a-GaZnO (Ga:Zn = 1:5), Zn atom (bonded to 4 O; 3.60 Å from the defect) at an O vacancy (charge 0; the missing O was bonded to 2 Ga and 1 Zn; nearest metals Ga at 1.3 Å, Ga at 1.5 Å, Zn at 2.6 Å, Zn at 3.1 Å and Zn at 3.1 Å) | LAK on r2SCAN geometries (remark: such values missed their lab check; a learned potential made the glass) | quadrupole coupling C_Q of ⁶⁷Zn: 21.9 MHz
a-GaZnO (Ga:Zn = 1:2), Zn atom (bonded to 4 O; 3.45 Å from the defect) at interstitial H (charge +1; as a hydroxyl; nearest metals Ga at 2.5 Å, Zn at 2.6 Å, Zn at 2.7 Å, Ga at 2.8 Å and Zn at 3.0 Å) | HSE06 on r2SCAN geometries (remark: such values missed their lab check; a learned potential made the glass; includes a lasting rearrangement of the glass) | quadrupole coupling C_Q of ⁶⁷Zn: -17.6 MHz
a-InZnO (In:Zn = 1:3), Zn atom (bonded to 3 O at 1.85 to 1.91 Å), quenched sample no. 6, free of defects | HSE06 on r2SCAN geometries (remark: such values missed their lab check; a learned potential made the glass) | quadrupole coupling C_Q of ⁶⁷Zn: 55.5 MHz
amorphous indium gallium zinc oxide with an atomic ratio of In:Ga:Zn = 1:4:1, Zn atom (bonded to 5 O; to 4 O without the defect; 3.10 Å from the defect) at interstitial H (charge +1; as a hydroxyl; nearest metals Ga at 2.4 Å, In at 2.7 Å, Ga at 3.0 Å, Zn at 3.1 Å and Ga at 3.4 Å) | HSE06 on r2SCAN geometries (remark: such values missed their lab check; a learned potential made the glass; the sign means little, as η is near 1) | quadrupole coupling C_Q of ⁶⁷Zn: 29.7 MHz